First-principles data

SnSi6C7 [R3m], -0.75% axial strain in the [0001] direction
functional: PBEsol
lattice constant a: 3.151 Å
lattice constant c: 53.88 Å
density: 3.991 g/cm³
mean distance to the nearest neighbour: 1.887 Å
shortest distance from Si to its first shell of neighbours: 1.833 Å
longest distance from Si to its first shell of neighbours: 1.920 Å

LiTi2S4 [Fd-3m]
functional: PBEsol
lattice constant a: 10.02 Å
density: 3.047 g/cm³
mean distance to the nearest neighbour: 2.339 Å

Fe2ZrSi2 [I4/mmm]
functional: PBEsol
lattice constant a: 3.807 Å
lattice constant c: 9.317 Å
density: 6.371 g/cm³
mean distance to the nearest neighbour: 2.366 Å
shortest distance from Fe to its first shell of neighbours: 2.222 Å
longest distance from Fe to its first shell of neighbours: 2.222 Å

Co12Nb3Ta [Pmm2], -1.2% axial strain in the [010] direction
functional: PBEsol
lattice constant a: 4.113 Å
lattice constant b: 5.046 Å
lattice constant c: 8.883 Å
density: 10.51 g/cm³
mean distance to the nearest neighbour: 2.440 Å
shortest distance from Ta to its first shell of neighbours: 2.524 Å

Zr3HfN4 [P-3m1], under 4 GPa
functional: PBEsol
lattice constant a: 3.138 Å
lattice constant c: 21.61 Å
density: 9.159 g/cm³
mean distance to the nearest neighbour: 2.255 Å
shortest distance from Hf to its first shell of neighbours: 2.242 Å
longest distance from Hf to its first shell of neighbours: 2.243 Å

hcp Mg [P63/mmc], at 6 GPa
functional: r2SCAN
lattice constant a: 3.052 Å
lattice constant c: 4.940 Å
density: 2.026 g/cm³
mean distance to the nearest neighbour: 3.034 Å
shortest distance from Mg to its first shell of neighbours: 3.034 Å
longest distance from Mg to its first shell of neighbours: 3.052 Å
expt.: Mg (HCP, P63/mmc) at ambient pressure: density 1.74 g/cm³ (298 K); Mg (hcp, P63/mmc) at ambient pressure: a = 3.209, c = 5.213 Å (293 K)

LiCsClBr [R3m], under 0.5 GPa
functional: PBE
lattice constant a: 4.274 Å
lattice constant c: 22.89 Å
density: 3.511 g/cm³
mean distance to the nearest neighbour: 2.969 Å
shortest distance from Br to its first shell of neighbours: 2.835 Å
longest distance from Br to its first shell of neighbours: 2.835 Å

TiZr2HfN4 [Pmm2], +1.5% equibiaxial strain in (001)
functional: r2SCAN
lattice constant a: 3.222 Å
lattice constant b: 4.569 Å
lattice constant c: 6.294 Å
density: 8.329 g/cm³
mean distance to the nearest neighbour: 2.225 Å
shortest distance from Ti to its first shell of neighbours: 2.191 Å